Calculated properties

r2SCAN+D3(BJ) run on AgIn3 (No. 187) finished: heat of formation = 0.05 eV atom⁻¹
MS2 run on Sn3TeO4Br2 (No. 38) (remark: doubtful: it includes the strain energy of another functional's geometry) finished: heat of formation = -1.18 eV atom⁻¹
MACE-MPA-0 (machine-learned potential) run on Pb6STe5 (C2/m) finished: heat of formation = -0.44 eV atom⁻¹
DFT (r2SCAN) run on Ta3NbP4 (No. 44) finished: heat of formation = -1.04 eV atom⁻¹
vdW-DF-C09 run on VMoIr10 (No. 44) (remark: doubtful: it includes the strain energy of another functional's geometry) finished: heat of formation = -0.25 eV atom⁻¹
hybrid DFT (HSE06) run on AuTe2Cl (Cm) (remark: doubtful: it includes the strain energy of another functional's geometry) finished: heat of formation = -0.26 eV atom⁻¹
MACE-MPA-0 (machine-learned potential) run on Cs3RbRhO4 (No. 8) finished: heat of formation = -1.20 eV atom⁻¹
hybrid DFT (HSE06) run on Pd8InSn2 (No. 71) (remark: doubtful: it includes the strain energy of another functional's geometry) finished: heat of formation = -0.67 eV atom⁻¹
MACE-MPA-0 (machine-learned potential) run on BaIrO2 (Cmcm) finished: heat of formation = -1.62 eV atom⁻¹
hybrid DFT (HSE06) run on VCl2I (Cmcm) (remark: doubtful: it includes the strain energy of another functional's geometry) finished: heat of formation = -1.40 eV atom⁻¹
PET-OMat-S (machine-learned potential) run on W2Mo4RuIr (No. 47) finished: heat of formation = -0.02 eV atom⁻¹
DFT (r2SCAN) run on Ca3Cu6As3SbP2 (No. 157) finished: heat of formation = -0.50 eV atom⁻¹